Computed values

According to HSE06, the (11-20) surface plane of ZrNbAlC (P-3m1, #164) (8.0 Å slab) has a calculated band gap of 0.00 eV.

At the HSE06 level, neutral Ru on the In site in RuIn<sub>2</sub>BiO<sub>8</sub> (Cmmm, #65) (24 atoms per supercell) (remark: doubtful: the cells may be in different spin or electronic states, so their differences needn't come from the stated change) shows a net spin magnetic moment per cell of 7 μ_B and a largest atomic spin magnetic moment of 1.816 μ_B.

At the PET-OMat-S (machine-learned potential) level, Pb4SnSe5 (Immm) shows a V/N of 29.6 Å^3/atom.

According to HSE06, the (10-11) surface of Nb2O3 (R-3) (12.5 Å film) has a calculated minimum direct energy gap of 1.093 eV.